Computed values

Within DFT (PBEsol), a Li substitutional on Ni (next to 6 Fe, 2 Mn, 3 Ni and 1 Pt) in Mn-Fe-Pt-Ni compound MnFe2PtNi2 in No. 6 (dopant: Li, 12.5%) is found to have a density of states within about 0.4 eV of the Fermi energy of 0.950 states/eV per atom, a spin polarization near the Fermi level of -16.24 %, a net magnetic moment of the simulation cell (spin only) of 40.19 μ_B and a max. atomic spin moment ms of 3.282 μ_B.